Simulation summary

When the reaction GeH4(g) → GeH3* + H* (dissociative adsorption) at the two atoms of one dimer (bare Ge and bare Ge) on otherwise H-passivated Ge(001)-2×1 surface (slab model with a 2.56 nm² lateral cell) is calculated with r²SCAN+rVV10, the d(Ge-Ge) of the new bond, product is 2.42 Å and the product-state bond length of the newly formed H–Ge bond is 1.54 Å.
We ran r²SCAN+rVV10 on the reaction GeH4(g) + H* → GeH3* + H2(g) (exchange with a surface group; the molecule's Ge atom gives one of its own H atoms to the leaving group, and takes the surface's) at a surface Ge atom next to Ge on H-covered Si(001)-2×1 (2.36 nm² cell) and found that its d(Ge-Ge) of the new bond, product is 2.41 Å and its product-state bond length of the newly formed Ge–H bond is 1.53 Å.